Simulation summary

At the N12 level, As2CaK2Mg (P-4m2) shows an elastic constant C33 of 36.57 GPa, an elastic constant C44 of 11.90 GPa, a Poisson's ratio (Hill average) of 0.236, a longitudinal speed of sound in a polycrystal of 4.065 km/s, a transverse speed of sound in a polycrystal of 2.388 km/s and an elastic Debye temperature of 256.5 K. At the r2SCAN level, CsH2I (Pmmn) (+2.4% biaxial strain in the (001) plane, other dimensions held) (remark: without LO-TO splitting) shows a highest zone-center phonon of 4342 cm-1. According to PET-OMAD-S (machine-learned potential), MoPt2-type Pt2W (-1.5% uniaxial strain along [100]) has a lowest optical phonon at the zone centre (negative if imaginary) of 108.2 cm⁻¹. According to r2SCAN, Bi2CaO6 (P-31m) has a density of 6.938 g/cm³, a mean distance to the nearest neighbour of 2.145 Å, a lattice constant a of 5.534 Å, a lattice constant c of 5.000 Å and a mean distance from the Ca site to its 6 nearest neighbours of 2.410 Å.